Crystal & Symmetry & Case & Theory & Remark & Result \\
\hline
lanthanum gallium selenide La5GaSe8 & I-4 & - & r2SCAN+rVV10 & without LO-TO splitting & top optical phonon 174 cm⁻¹ \\
yttrium copper selenide YCuSe2 & C2/m & - & r2SCAN & - & mean on site force constant (Y) 118 N/m; mean on site force constant (Cu) 52 N/m; mean on site force constant (Se) 112 N/m \\
niobium(III) oxide & C2/c & electrons & r2SCAN with spin–orbit coupling & The undoped crystal's own electrons and holes change the coefficient by 10 μV/K or more up to 10²¹ per cm³ at 300 K, up to 10²¹ at 600 K and up to 10²¹ at 900 K, and the second set's often at heavier doping and lower temperature too. Those values, of which some even have their sign reversed, hang on the overlap, and on giving electrons and holes the same relaxation time. r2SCAN can close a real gap. HSE06 gives these bands no gap & Seebeck coefficient at 600 K (doping 1e+18 per cm³) 0 μV/K; Seebeck coefficient at 600 K (doping 1e+19 per cm³) 0 μV/K; Seebeck coefficient at 600 K (doping 1e+20 per cm³) 0 μV/K; Seebeck coefficient at 600 K (doping 1e+21 per cm³) -3 μV/K \\
strontium phosphide & Ia-3 & at 600 K & r2SCAN+rVV10 & - & lattice thermal conductivity 1.5 W/(m K); isotopically pure lattice thermal conductivity 1.6 W/(m K); lattice thermal conductivity in 100 nm grains 1.1 W/(m K); lattice thermal diffusivity 1.3 mm²/s; isochoric heat capacity 1.15 MJ/(m³ K); heat capacity weighted anharmonic linewidth percent of frequency 3.0 \\